Computed values

compound & system & method & remark & result \\
\hline
H$_{2}$/a-SiO$_{2}$ (dried surface, strained exposed Si, 1.4 free OH nm⁻²) & coverage 0.69 per nm², intact & HSE06-D3//r²SCAN+rVV10 & the same calculation in r2SCAN+rVV10 missed its lab check; one small patch, and a learned potential made the glass; the surface is metastable, as it has a lower form & adsorption energy, defined as E(adsorbate/surface) − E(surface) − E(free adsorbate) -0.11 eV \\
amorphous InGaZnO4 of low density (5.53 g/cm³) & H atom (neighbours In at 1.78 Å (which has 3 O); nearest O at 2.73 and 2.77 Å) at an O vacancy holding one H (charge 0; as H on metal; the missing O was bonded to 4 In; nearest metals In at 2.1 Å, In at 2.2 Å, In at 2.6 Å, In at 2.7 Å and Ga at 3.6 Å) & LAK on r²SCAN geometries & not checked against measurements; a learned potential made the glass; this form is never the stable one in HSE06 & ¹H isotropic hyperfine parameter a 62.9 MHz; principal hyperfine parameter A$_{ii}$ of ¹H (smallest in magnitude) 61.5 MHz; ¹H HFCC (intermediate-magnitude principal component) 62.4 MHz; ¹H hyperfine coupling tensor principal component (largest in magnitude) 64.8 MHz \\